Calculated properties

| Compound | Space group | Case | Theory | Result |
|---|---|---|---|---|
| orthorhombic SnSiO$_{4}$ | Cmmm | -4.5% biaxial strain in (100), no Poisson relaxation | PBEsol | average nearest-neighbor distance 1.795 angstrom; shortest O–neighbor distance in the first coordination shell 1.739 angstrom; maximum distance from O to its first-shell neighbors 2.195 angstrom |
| orthorhombic Sn$_{2}$Si$_{3}$Ge$_{5}$ | Imm2 | under uniaxial strain of +3% in the [010] direction, other dimensions fixed | r2SCAN | average nearest-neighbor distance 2.477 angstrom; shortest Si–neighbor distance in the first coordination shell 2.439 angstrom; maximum distance from Si to its first-shell neighbors 2.456 angstrom |
| tetragonal Ga$_{2}$NAs | P$\bar{4}$m2 | sheared by +1.12% between the [100] and [001] axes | PBEsol | average nearest-neighbor distance 2.131 angstrom; shortest As–neighbor distance in the first coordination shell 2.363 angstrom; maximum distance from As to its first-shell neighbors 2.373 angstrom |
| WTe$_{2}$ | - | two-dimensional structure, uniaxial ΔL/L$_{0}$ = -0.8% along the in-plane direction orthogonal to a shortest lattice vector | PBEsol | average nearest-neighbor distance 2.703 angstrom; distance between the outermost atomic planes 3.631 angstrom; shortest W–neighbor distance in the first coordination shell 2.703 angstrom; maximum distance from W to its first-shell neighbors 2.708 angstrom; in-plane transverse strain 0.123 % |
| thortveitite-type Y$_{2}$Si$_{2}$O$_{7}$ | - | +3% biaxial strain in (001), no Poisson relaxation | PBEsol | average nearest-neighbor distance 1.768 angstrom; shortest Si–neighbor distance in the first coordination shell 1.651 angstrom; maximum distance from Si to its first-shell neighbors 1.659 angstrom |
| hexagonal Mn$_{2}$La$_{2}$N$_{3}$Cl$_{3}$ | P$\bar{6}$m2 | cell parameters taken from In$_{2}$Mn$_{2}$N$_{3}$Cl$_{3}$ | PBE | average nearest-neighbor distance 2.180 angstrom; mean distance between the lanthanum site and the 3 closest atoms 2.305 angstrom |
| tetragonal Hf$_{2}$GeSiTe$_{2}$ | P$\bar{4}$m2 | +3% biaxial strain in (001), no Poisson relaxation | PBEsol | average nearest-neighbor distance 2.828 angstrom; shortest Si–neighbor distance in the first coordination shell 2.696 angstrom; maximum distance from Si to its first-shell neighbors 2.831 angstrom |
| Al7P4As2Sb | P1 | on the lattice of Ga7P4As2Sb | PBEsol | average nearest-neighbor distance 2.387 angstrom; mean distance between the aluminum site and the 4 closest atoms 2.425 angstrom |
| tetragonal Al$_{2}$InSc$_{2}$N$_{5}$ | I4/mmm | under uniaxial strain of +2% in the [001] direction, other dimensions fixed | PBEsol | average nearest-neighbor distance 2.053 angstrom; shortest Al–neighbor distance in the first coordination shell 1.940 angstrom; maximum distance from Al to its first-shell neighbors 2.203 angstrom |
| tetragonal Ru$_{2}$NbTi | P4/mmm | sheared by +1.2% between the [110] and [001] axes | PBE | average nearest-neighbor distance 2.667 angstrom; shortest Ru–neighbor distance in the first coordination shell 2.644 angstrom; maximum distance from Ru to its first-shell neighbors 3.350 angstrom |
| monoclinic HfSiO$_{4}$ | P2 | cell parameters taken from TiSiO$_{4}$ | PBEsol | average nearest-neighbor distance 1.691 angstrom; mean distance between the hafnium site and the 4 closest atoms 1.917 angstrom |
| rhombohedral TiBaO$_{3}$ | - | +2.4% biaxial strain in (0001), no Poisson relaxation | PBE | average nearest-neighbor distance 2.053 angstrom; shortest Ba–neighbor distance in the first coordination shell 2.798 angstrom; maximum distance from Ba to its first-shell neighbors 3.008 angstrom |
| Sr3FeWO7 | I4mm | +5.4% shear strain between [001] and [110] | PBE | average nearest-neighbor distance 2.094 angstrom; shortest O–neighbor distance in the first coordination shell 1.869 angstrom; maximum distance from O to its first-shell neighbors 2.037 angstrom |
| TaHfTe$_{4}$ | - | two-dimensional structure, +2% in-plane biaxial strain | PBE | average nearest-neighbor distance 2.847 angstrom; distance between the outermost atomic planes 3.567 angstrom; shortest Hf–neighbor distance in the first coordination shell 2.889 angstrom; maximum distance from Hf to its first-shell neighbors 2.891 angstrom |
| Al4P3Sb | Cm | +1.2% shear strain between [010] and [001] | r2SCAN | average nearest-neighbor distance 2.399 angstrom; shortest Sb–neighbor distance in the first coordination shell 2.577 angstrom; maximum distance from Sb to its first-shell neighbors 2.630 angstrom |
| wurtzite-derived ZnSiN$_{2}$ | - | under uniaxial strain of -3% in the [010] direction, other dimensions fixed | PBEsol | average nearest-neighbor distance 1.796 angstrom; shortest N–neighbor distance in the first coordination shell 1.727 angstrom; maximum distance from N to its first-shell neighbors 1.743 angstrom |
| rhombohedral NbTaLi$_{2}$O$_{6}$ | R3 | under uniaxial strain of -3% in the [0001] direction, other dimensions fixed | PBEsol | average nearest-neighbor distance 1.924 angstrom; shortest Li–neighbor distance in the first coordination shell 2.004 angstrom; maximum distance from Li to its first-shell neighbors 2.255 angstrom |
| Ti5CN4 | C2/m | +2.25% shear strain between [001] and [010] | r2SCAN | average nearest-neighbor distance 2.101 angstrom; shortest C–neighbor distance in the first coordination shell 2.096 angstrom; maximum distance from C to its first-shell neighbors 2.127 angstrom |
| tetragonal SnZrBa$_{2}$O$_{6}$ | I4/m | cell parameters taken from Sr$_{2}$ZrSnO$_{6}$ | PBEsol | average nearest-neighbor distance 2.179 angstrom; mean distance between the barium site and the 8 closest atoms 2.811 angstrom |
| MnVC2 | P-6m2 | -3% uniaxial strain along [0001], other dimensions held | PBEsol | average nearest-neighbor distance 1.986 angstrom; shortest Mn–neighbor distance in the first coordination shell 1.960 angstrom; maximum distance from Mn to its first-shell neighbors 1.960 angstrom |
| HfTi2VS8 | Pmmm | +2% biaxial strain in the (100) plane, other dimensions held | PBE | average nearest-neighbor distance 2.408 angstrom; shortest Ti–neighbor distance in the first coordination shell 2.380 angstrom; maximum distance from Ti to its first-shell neighbors 2.676 angstrom |
| cubic LaN | Fm$\bar{3}$m | cell parameters taken from InN | PBE | average nearest-neighbor distance 2.354 angstrom; mean distance between the lanthanum site and the 6 closest atoms 2.354 angstrom |
| Sb$_{2}$TaNbS$_{8}$ | - | two-dimensional structure, +0.5% in-plane biaxial strain | PBE | average nearest-neighbor distance 2.503 angstrom; distance between the outermost atomic planes 2.882 angstrom; shortest Ta–neighbor distance in the first coordination shell 2.447 angstrom; maximum distance from Ta to its first-shell neighbors 2.504 angstrom |
| TiCr3O6 | R3 | +2% uniaxial strain along [1-100], other dimensions held | PBEsol | average nearest-neighbor distance 1.958 angstrom; shortest Cr–neighbor distance in the first coordination shell 1.956 angstrom; maximum distance from Cr to its first-shell neighbors 2.026 angstrom |
| cubic SiC$_{7}$ | P$\bar{4}$3m | +2% biaxial strain in (001), no Poisson relaxation | PBE | average nearest-neighbor distance 1.654 angstrom; shortest Si–neighbor distance in the first coordination shell 1.784 angstrom; maximum distance from Si to its first-shell neighbors 1.784 angstrom |
| BiSb$_{3}$Se$_{2}$Te$_{4}$ | - | two-dimensional structure, +1% in-plane biaxial strain | PBE | average nearest-neighbor distance 3.008 angstrom; distance between the outermost atomic planes 7.098 angstrom; shortest Se–neighbor distance in the first coordination shell 3.025 angstrom; maximum distance from Se to its first-shell neighbors 3.130 angstrom |
| h-BN | P6$_{3}$/mmc | under uniaxial strain of +1.6% in the [11$\bar{2}$0] direction, other dimensions fixed | rev-vdW-DF2 | average nearest-neighbor distance 1.453 angstrom; shortest N–neighbor distance in the first coordination shell 1.453 angstrom; maximum distance from N to its first-shell neighbors 1.464 angstrom |
| CdGeSb2Se5 | P3m1 | +1% biaxial strain parallel to (0001), zero out-of-plane strain | rev-vdW-DF2 | average nearest-neighbor distance 2.832 angstrom; shortest Cd–neighbor distance in the first coordination shell 2.847 angstrom; maximum distance from Cd to its first-shell neighbors 2.862 angstrom |
| CoRh2CuAl8 | Cmmm | on the lattice of TiRh2CuAl8 | PBE | average nearest-neighbor distance 2.568 angstrom; mean distance between the cobalt site and the 10 closest atoms 2.598 angstrom |
| ordered Ba0.5Ca0.5ZrO3 | Pm | in the unit cell of BaCaTi2O6 | PBEsol | average nearest-neighbor distance 2.059 angstrom; mean distance between the zirconium site and the 6 closest atoms 1.979 angstrom |
| orthorhombic Zr$_{3}$HfSi$_{4}$ | Pmm2 | cell parameters taken from HfTi$_{3}$Si$_{4}$ | PBE | average nearest-neighbor distance 2.656 angstrom; mean distance between the zirconium site and the 12 closest atoms 2.805 angstrom |
| rhombohedral NbVCN | R3m | -2.4% biaxial strain in (0001), no Poisson relaxation | r2SCAN | average nearest-neighbor distance 2.076 angstrom; shortest V–neighbor distance in the first coordination shell 1.998 angstrom; maximum distance from V to its first-shell neighbors 2.162 angstrom |